| crystal | space group | case | functional | result |
|---|---|---|---|---|
| tetragonal ordered Na0.5Li0.5AlSe2 | No. 123 | in the unit cell of NaLiSc2Se4 | MS2 | density of states within about 0.2 eV of the Fermi energy 0.347 states/eV per atom |
| orthorhombic PtCuAl4 | No. 65 | - | WC | density of states within about 0.2 eV of the Fermi energy 0.329 states/eV per atom |
| ScPdZnAl | F-43m | - | PW91 | density of states within about 0.2 eV of the Fermi energy 0.427 states/eV per atom; average v_F 5.429 10⁵ m/s |
| B2 NiAl | - | -1.6% uniaxial deformation along [001] | DFT (PBEsol) | density of states within about 0.2 eV of the Fermi energy 0.410 states/eV per atom; average v_F 7.407 10⁵ m/s; strain energy E_s 0.886 meV/atom; axial stress under uniaxial loading (tensile positive) -1.688 GPa |